Compound & Symmetry & System & Method & Result \\
\hline
Sr$_{4}$MnSnO$_{8}$ & P4/mmm & - & r2SCAN+U & convex hull distance ΔE$_{hull}$ 30 meV atom⁻¹; density 5.57 g/cm^3; formation energy per atom including spin-orbit coupling -2.701 eV per atom \\
SrRhCuSb$_{2}$ & P4/nmm & recoil-free γ-ray resonance absorption by antimony-121 & r2SCAN meta-GGA & average isomer shift relative to InSb 1.24 mm/s \\